First-principles data

Formula & Case & Theory & Remark & ΔE$_{B}$(Hf 4f7/2) relative to the substrate line [eV] & Initial-state component of the Hf 4f7/2 binding energy shift with respect to the substrate line [eV] & Relaxation contribution to the Hf 4f7/2 chemical shift with respect to the substrate peak [eV] \\
\hline
aminated monoclinic HfO2(001), with 3.8 bridging NH2 and 3.8 bridging OH per nm² & surface Hf atom (bonded to 5 O and N, and to F of the adsorbate; 1.1 Å below the adsorbate-free surface's top heavy atom; one of 2 alike) beside reacted hexafluorobutadiene (split into C4F5 (on O) and F (on Hf)), coverage 0.95 per nm² & r²SCAN ΔSCF on r²SCAN+rVV10 geometries & its lab check passed, but had no case like this; the surface is metastable, as it has a lower form; other products may be lower; less sure for a transition metal in a compound & -0.20 & -0.32 & 0.12 \\